{"formula": "TaOBr₂", "sg": "Pmmn", "xc": "HSE", "calculated lowest direct bandgap [eV]": 1.94}
{"formula": "Si₃C₂S₂", "sg": "P-4m2", "xc": "r²SCAN+D4", "calculated lowest direct bandgap [eV]": 1.14}
{"formula": "CaPo", "sg": "P6₃/mmc", "xc": "r²SCAN+rVV10", "calculated lowest direct bandgap [eV]": 2.40}
{"formula": "Bi₂MoO₆", "sg": "Pca2₁", "xc": "r²SCAN+U", "calculated lowest direct bandgap [eV]": 2.50}
{"formula": "Zr₂(BO₄)(PO₄)", "sg": "I-4m2", "xc": "HSE", "calculated lowest direct bandgap [eV]": 5.61, "calculated E_gap with SO coupling [eV]": 5.17}
{"formula": "Ca₃Bi₂Te₆", "sg": "P2/m", "xc": "HSE", "calculated lowest direct bandgap [eV]": 1.67}
{"formula": "rhombohedral Lu₆MoO₁₂", "xc": "HSE", "calculated lowest direct bandgap [eV]": 3.49}
{"formula": "Sr3W2O9", "sg": "C2/c", "xc": "r²SCANh", "calculated lowest direct bandgap [eV]": 4.17, "calculated E_gap with SO coupling [eV]": 4.10, "density [g/cm^3]": 7.15, "energy above the lowest-energy combination of other phases [meV per atom]": 17}